DFT results

compound  space group  theory  L*  CIE 1976 a* coordinate  CIE b*  C*
TiRhSi  No. 189  r2SCAN  76  5  -1  5